DFT results

Formula & Case & Method & Remark & Distance from the projectile to its nearest atom (at 0.5 fs) [Å] & Distance from the projectile to its nearest atom (at 3.3 fs) [Å] & Distance from the projectile to its nearest atom (at 6 fs) [Å] & Distance from the projectile to its nearest atom (at 9 fs) [Å] & Distance from the projectile to its nearest atom (at 13.5 fs) [Å] & Distance from the projectile to its nearest atom (at 14.9 fs) [Å] \\
\hline
clean Si(100) (p(2×2), buckled dimers) & one impact of a neutral 12 eV He atom, incident along the normal, aimed at a point 0.1 Å from the middle of the widest gap between the top atoms, on a line that passes 2.00 Å from Si 1.4 Å below the top and 0.10 Å from Si 2.7 Å below the top, slab at 0 K, depths below the host's highest atom, negative above it & r2SCAN molecular dynamics & one trajectory, not a mean & 3.02 & 2.57 & 2.20 & 1.57 & 1.04 & 1.12 \\